Simulation summary

We ran PET-OMAD-S (machine-learned potential) on InSn2Au (P4/mmm, No. 123) and found that its lowest zone-center optical phonon frequency (negative if imaginary) is -27.47 cm-1.
We ran Stillinger-Weber (force field) on ZnHg2Se3 (P3m1, No. 156) (at 4 GPa) and found that its lowest zone-center optical phonon frequency (negative if imaginary) is 40.46 cm-1.
When Ruddlesden–Popper Cd2Cs3Cl7 is calculated with SevenNet-0 (machine-learned potential), the lowest zone-center optical phonon frequency (negative if imaginary) is 24.00 cm-1.
When Sc2SiO5 (Cmc21, No. 36) is calculated with PBEsol, the lowest zone-center optical phonon frequency (negative if imaginary) is 130.3 cm-1.
We ran r2SCAN on Bi2PtLa (P4/nmm, No. 129) and found that its lowest zone-center optical phonon frequency (negative if imaginary) is -52.33 cm-1.
We ran PET-OMAD-S (machine-learned potential) on ZrHfCSe (P-6m2, No. 187) and found that its lowest zone-center optical phonon frequency (negative if imaginary) is 79.45 cm-1.
We ran PBEsol on Cs3TeH (Pm-3m, No. 221) and found that its lowest zone-center optical phonon frequency (negative if imaginary) is 27.58 cm-1.
We ran PET-MAD-S 1.6+D3(BJ) (machine-learned potential) on YHTeSe (Pm, No. 6) and found that its lowest zone-center optical phonon frequency (negative if imaginary) is 39.62 cm-1.
We ran vdW-DF2 on Al2Mg2Te4Se (P-3m1, No. 164) (-0.5% [1-100] uniaxial strain) and found that its lowest zone-center optical phonon frequency (negative if imaginary) is -33.85 cm-1.
We ran MACE-MPA-0 (machine-learned potential) on Ga2Au3Dy (P6/mmm, No. 191) and found that its lowest zone-center optical phonon frequency (negative if imaginary) is -53.52 cm-1.
We ran r2SCAN on AgYSe2 (C2/m, No. 12) ((010) plane strained biaxially by +1%, remaining dimensions unchanged) and found that its lowest zone-center optical phonon frequency (negative if imaginary) is 44.45 cm-1, its mean high-frequency relative permittivity is 6.846 and its mean long-wavelength refractive index is 2.616.
We ran PBEsol on Sr5SSe4 (I4/mmm) (at 3 GPa) and found that its lowest zone-center optical phonon frequency (negative if imaginary) is 41.72 cm-1, its mean high-frequency relative permittivity is 5.452, its mean long-wavelength refractive index is 2.335 and its linear birefringence (e-ray index minus o-ray index) is -0.003.
We ran PBEsol on CaCu2P2 (P-3m1) and found that its lowest zone-center optical phonon frequency (negative if imaginary) is 94.68 cm-1, its basal-plane resistivity due to electron-phonon scattering at 300 K is 19.51 micro-ohm cm, its c-axis resistivity due to electron-phonon scattering at 300 K is 43.47 micro-ohm cm, its electron-phonon coupling constant λ is 0.486 and its electron mean free path λ (300 K) is 5.377 nm.
We ran LDA+SOC on white tin (Sn) (+0.5% [001] uniaxial strain) and found that its lowest zone-center optical phonon frequency (negative if imaginary) is 46.71 cm-1.
We ran HSE06 on orthorhombic perovskite InBiO3 (Pna21, No. 33) ((010) plane strained biaxially by +1.5%, remaining dimensions unchanged) and found that its lowest zone-center optical phonon frequency (negative if imaginary) is -50.00 cm-1.
We ran HSE06 on CuRu3V2 (P4/mmm, No. 123) and found that its lowest zone-center optical phonon frequency (negative if imaginary) is 113.2 cm-1.
When PdLaSb (F-43m, No. 216) (at the lattice parameters of ErPdSb) is calculated with HSE06, the lowest zone-center optical phonon frequency (negative if imaginary) is 151.3 cm-1.
We ran PBEsol on Al2Pd (P-62m, No. 189) and found that its lowest zone-center optical phonon frequency (negative if imaginary) is 29.69 cm-1, its basal-plane resistivity due to electron-phonon scattering at 300 K is 21.98 micro-ohm cm, its c-axis resistivity due to electron-phonon scattering at 300 K is 28.18 micro-ohm cm, its electron-phonon coupling constant λ is 0.634 and its electron mean free path λ (300 K) is 7.849 nm.
We ran r2SCAN on NbVC2 (P-6m2, No. 187) and found that its lowest zone-center optical phonon frequency (negative if imaginary) is 280.2 cm-1, its basal-plane resistivity due to electron-phonon scattering at 300 K is 41.18 micro-ohm cm, its c-axis resistivity due to electron-phonon scattering at 300 K is 14.84 micro-ohm cm, its electron-phonon coupling constant λ is 1.439 and its electron mean free path λ (300 K) is 3.950 nm.
We ran PBEsol on Ge3Si4 (R-3m, No. 166) and found that its lowest zone-center optical phonon frequency (negative if imaginary) is 46.26 cm-1, its orientation-averaged phonon thermal conductivity at 300 K is 62.96 W/mK, its in-plane (⊥ c) lattice thermal conductivity at 300 K is 69.90 W/mK, its c-axis component of the lattice thermal conductivity tensor at 300 K is 49.09 W/mK and its direction-averaged lattice contribution to the thermal conductivity at 300 K with every element isotopically pure is 72.17 W/mK.
When Ge3S5Se (Cm, No. 8) is calculated with r2SCAN+rVV10, the lowest zone-center optical phonon frequency (negative if imaginary) is 74.95 cm-1.
We ran SevenNet-l3i5 (machine-learned potential) on Zn2LaBaSi2 (P-3m1, No. 164) and found that its lowest zone-center optical phonon frequency (negative if imaginary) is 56.01 cm-1.
We ran SevenNet-l3i5 (machine-learned potential) on Ga3InSbAs3 (Amm2, No. 38) (at 2 GPa) and found that its lowest zone-center optical phonon frequency (negative if imaginary) is 50.58 cm-1.
When CuAu-ordered CuInS2 (P-4m2) (-1% biaxial strain in the (001) plane) is calculated with HSE06, the lowest zone-center optical phonon frequency (negative if imaginary) is 68.19 cm-1.
When Sn2As2Te5 (Cm, No. 8) is calculated with r2SCAN, the lowest zone-center optical phonon frequency (negative if imaginary) is -78.56 cm-1.
When ScZn5 (F-43m) is calculated with PBEsol, the lowest zone-center optical phonon frequency (negative if imaginary) is 73.37 cm-1.
When CdCu2SiS2Te2 (C2, No. 5) (-1% [001] uniaxial strain) is calculated with r2SCAN, the lowest zone-center optical phonon frequency (negative if imaginary) is 53.12 cm-1.
We ran SevenNet-0+D3(BJ) (machine-learned potential) on Ga3Al3InP4Sb3 (Cm, No. 8) ((001) plane strained biaxially by +3%, remaining dimensions unchanged) and found that its lowest zone-center optical phonon frequency (negative if imaginary) is 38.00 cm-1.
We ran PBEsol on Ag2CdGeS4 (I-42m) and found that its lowest zone-center optical phonon frequency (negative if imaginary) is 36.19 cm-1.
We ran GAM on In3GaN2As2 (Cm) (-0.5% biaxial strain in the (010) plane) and found that its lowest zone-center optical phonon frequency (negative if imaginary) is 53.21 cm-1.
We ran PBEsol on WV2 (Fd-3m) and found that its lowest zone-center optical phonon frequency (negative if imaginary) is 150.7 cm-1.
We ran HSE06 on Ta2PdSi2 (Immm) and found that its lowest zone-center optical phonon frequency (negative if imaginary) is 76.38 cm-1.